Computed values

GGA-PBEsol predicts that LuMgNS [#123] (in the MgScNS lattice) has a calculated band gap of 0.3 eV.
DFT-LDA gives LiYNiSi (lithium yttrium nickel silicide) [#216] a harmonic mean of the directional hole effective masses of 0.397 m0, an isotropic shear modulus μ (Hill approximation) of 54.48 GPa, an isotropic Young's modulus in the Voigt–Reuss–Hill (VRH) scheme of 140.8 GPa, an elastic stiffness coefficient c11 of 200.0 GPa and an elastic stiffness coefficient c12 of 69.31 GPa.
r²SCAN predicts that the Ta-Nb-Mo-W compound Ta4Nb2Mo3W3 [#139] has an average DOS within approximately ±0.4 eV of the Fermi level of 0.732 states/eV per atom, a maximum zone-centre vibrational frequency of the computational cell of 248.3 cm-1 and a mixing enthalpy with respect to P4/mmm Ta2NbMo3 and P4/mmm Ta2NbW3 of 1.522 meV/atom.
GGA-PBEsol predicts that Be2TeO [#115] (remark: doubtful: the cell and its end members may not have kept one structure) has a mixing enthalpy with respect to F-43m BeTe and F-43m BeO of 664.9 meV/atom.